First-principles data

Calculations on the (20-23) surface of La2NiP2 (P63/mmc) (no spin) with GGA-PBEsol yield a surface formation energy of 1.2 J/m².
Calculations on triclinic Hf7SiO16 (1 0 1) (#1) with r²SCAN yield a surface formation energy of 1.3 J/m².
Calculations on the (211) surface of Y12Ni6In (Im-3) with r²SCAN yield a surface formation energy of 1.2 J/m².
Calculations on orthorhombic intermetallic Ni4Sn (1 0 3) (#74) with r²SCAN yield a surface formation energy of 1.8 J/m².
Calculations on tetragonal Al2CS (1 1 0) (#122) with r²SCAN yield a surface formation energy of 1.6 J/m².
Calculations on the (1 0 0) surface of cubic Bi5Se8 (bismuth selenide) (#216) with r²SCAN+rVV10 yield a surface formation energy of 0.2 J/m².
Calculations on the (110) surface of Rh3CuAl2 (P4/mmm) with r²SCAN yield a surface formation energy of 2.2 J/m².
Calculations on the (0 0 1) surface of tetragonal Cu2CoSnS4 (copper cobalt tin sulfide) (#121) with r²SCAN yield a surface formation energy of 0.5 J/m².
Calculations on the (1 0 -1) surface of monoclinic Mo3N2 (molybdenum nitride) (#12) with r²SCAN yield a surface formation energy of 2.2 J/m².
Calculations on the (01-18) surface of ScTi2N2 (R-3m) with r²SCAN yield a surface formation energy of 1.9 J/m².
Calculations on the (1 1 0) surface of orthorhombic CaCoSi2 (calcium cobalt silicide) (#63) (spin-restricted) with r²SCAN yield a surface formation energy of 1.2 J/m².
Calculations on tetragonal intermetallic Hf2Pt3Zn (1 1 2) (#99) with r²SCAN yield a surface formation energy of 1.9 J/m².